Computed values

SCAN predicts that beryllium sulfate [I-4, no. 82] has a formation energy per atom of -2.09 eV atom⁻¹. As measured, it has a formation enthalpy of -288.05 kcal/mol (α, 298 K).

DFT-PBEsol predicts that carbon dioxide [I-42d, no. 122] has a formation energy per atom of -1.04 eV atom⁻¹.

WC gives HfTaN2 [P-6m2] a formation energy per atom of -1.78 eV atom⁻¹.

PET-OMAD-S (machine-learned potential) gives WGe2Ru [Fm-3m, no. 225] a formation energy per atom of 0.08 eV atom⁻¹.

DFT-PBEsol gives dicalcium nitride [R-3m, no. 166] a formation energy per atom of -0.84 eV atom⁻¹.

DFT (LDA) gives TiPt2Al [P4mm, no. 99] a formation energy per atom of -0.85 eV atom⁻¹.

DFT-PBE gives K2MgCl4 [I4/mmm, no. 139] a formation energy per atom of -1.97 eV atom⁻¹.

r2SCAN+rVV10 gives BaAlGeH [P3m1, no. 156] (remark: doubtful: it includes the strain energy of another functional's geometry) a formation energy per atom of -0.66 eV atom⁻¹.